Simulation summary

compound  system  method  electron affinity [eV]
ordered W0.5Mo0.5S2  freestanding sheet  DFT (PBEsol)  4.01